crystal & space group & case & theory & result \\
\hline
Pb5GeSn4 & I-4m2 & at 4 GPa & r²SCAN+rVV10 & DOS within ~0.2 eV of E_F 0.144 states/eV per atom \\
NiV & Pm-3m, no. 221 & - & optB88-vdW+SOC & DOS within ~0.2 eV of E_F 1.690 states/eV per atom; largest local spin magnetic moment μ_spin 0.855 μ_B; maximum absolute local orbital moment 0.016 μ_B \\
AuCu2AsTe4 & I-42m & - & PBEsol+D3 & DOS within ~0.2 eV of E_F 0.351 states/eV per atom \\
CSi3 & Cmcm, no. 63 & - & SCAN+rVV10 & DOS within ~0.2 eV of E_F 0.086 states/eV per atom \\